DFT results

Task: estimate the PET-OMat-S (machine-learned potential) result for orthorhombic Ni3Co3FeMn (Pmmm, orthorhombic).
Answer: lowest optical phonon at the zone centre (negative if imaginary) 150.9 cm⁻¹

Q: What does PET-OMat-S (machine-learned potential) give for Y2ScAsN4 (Pmm2)?
A: The lowest optical phonon at the zone centre (negative if imaginary) is -345.0 cm⁻¹.

Task: estimate the Stillinger-Weber (force field) result for wurtzite HgS (P63mc) (-3.6% uniaxial strain along [11-20], other dimensions held).
Answer: lowest optical phonon at the zone centre (negative if imaginary) 53.83 cm⁻¹

Task: estimate the DFT (PBEsol) result for tetragonal SnHfO4 (P-4m2, tetragonal).
Answer: lowest optical phonon at the zone centre (negative if imaginary) 37.40 cm⁻¹, mean electronic relative permittivity 5.251, long-wavelength refractive index (mean over directions) 2.292 and birefringence (extraordinary less ordinary index) -0.064

Q: What does DFT-LDA give for beta-InSe (P63/mmc, hexagonal)?
A: The lowest optical phonon at the zone centre (negative if imaginary) is 17.53 cm⁻¹.

Q: What does revPBE give for cubic perovskite ZrBaO3?
A: The lowest optical phonon at the zone centre (negative if imaginary) is 89.42 cm⁻¹.

Task: estimate the DFT (PBE) result for sphalerite-type CdSe (-3% axial strain in the [001] direction).
Answer: lowest optical phonon at the zone centre (negative if imaginary) 154.8 cm⁻¹

Task: estimate the CHGNet 0.3.0 (machine-learned potential) result for SiO2 (P6222) (+1% uniaxial strain along [0001], other dimensions held).
Answer: lowest optical phonon at the zone centre (negative if imaginary) 42.21 cm⁻¹

Task: estimate the DFT (PBEsol) result for 2H-ScCuO2 (P63/mmc).
Answer: lowest optical phonon at the zone centre (negative if imaginary) 50.26 cm⁻¹, mean electronic relative permittivity 6.104, long-wavelength refractive index (mean over directions) 2.471 and birefringence (extraordinary less ordinary index) -0.164

Task: estimate the CHGNet 0.3.0 (machine-learned potential) result for baddeleyite-type TaNO (-1.2% axial strain in the [001] direction).
Answer: lowest optical phonon at the zone centre (negative if imaginary) 95.50 cm⁻¹

Q: What does DFT-LDA give for Rb2PtC2 (P-3m1)?
A: The lowest optical phonon at the zone centre (negative if imaginary) is 37.63 cm⁻¹.

Q: What does DFT (PBE) give for trigonal SiGe (P3m1, trigonal) (pressure: 3 GPa)?
A: The lowest optical phonon at the zone centre (negative if imaginary) is 54.26 cm⁻¹.

Q: What does PET-OMAD-S (machine-learned potential) give for hexagonal ZnTe (P6222, hexagonal)?
A: The lowest optical phonon at the zone centre (negative if imaginary) is 46.81 cm⁻¹.

Task: estimate the rVV10 result for trigonal CrMo3S4Se4 (P3m1, trigonal).
Answer: lowest optical phonon at the zone centre (negative if imaginary) 18.04 cm⁻¹

Experimentally, unstrained AlN (P63mc) has an electronic permittivity of 4.6.
Q: What does DFT (PBEsol) give for AlN ((0001) biaxial strain, ε = -0.5%)?
A: The lowest optical phonon at the zone centre (negative if imaginary) is 233.4 cm⁻¹ and the mean electronic relative permittivity is 4.552.

Q: What does MACE-MPA-0 (machine-learned potential) give for rhombohedral AlTiBi2O6 (R3, rhombohedral)?
A: The lowest optical phonon at the zone centre (negative if imaginary) is 72.39 cm⁻¹.

Task: estimate the MACE-MPA-0 (machine-learned potential) result for trigonal CuRu (P3m1, trigonal).
Answer: lowest optical phonon at the zone centre (negative if imaginary) 44.97 cm⁻¹

Task: estimate the MACE-MPA-0 (machine-learned potential) result for Ru4Co3Ni (P4/mmm).
Answer: lowest optical phonon at the zone centre (negative if imaginary) 104.6 cm⁻¹

Task: estimate the PET-OMat-S (machine-learned potential) result for tetragonal Zr4HfN5 (I4/m, tetragonal).
Answer: lowest optical phonon at the zone centre (negative if imaginary) 126.8 cm⁻¹

Task: estimate the rev-vdW-DF2 result for tetragonal SnGeO2 (P4/nmm, tetragonal) ((001) biaxial strain, ε = -1.5%).
Answer: lowest optical phonon at the zone centre (negative if imaginary) 44.69 cm⁻¹

Task: estimate the GFN1-xTB (tight binding) result for trigonal Ge3Si5C4 (P3m1, trigonal).
Answer: lowest optical phonon at the zone centre (negative if imaginary) -483.1 cm⁻¹

Q: What does DFT (PBEsol) give for cubic Mg3As2 (Pn-3m, cubic) (with the lattice vectors of Mg3P2)?
A: The lowest optical phonon at the zone centre (negative if imaginary) is -67.85 cm⁻¹ and the birefringence (extraordinary less ordinary index) is 0.000.

Q: What does MACE-MPA-0 (machine-learned potential) give for cubic Ba3GeSe4 (Pm-3m, cubic) (with the lattice vectors of Ba3GeS4)?
A: The lowest optical phonon at the zone centre (negative if imaginary) is -151.6 cm⁻¹.

Q: What does DFT (PBE) give for orthorhombic Nb2S5 (Cmmm, orthorhombic)?
A: The lowest optical phonon at the zone centre (negative if imaginary) is -113.7 cm⁻¹.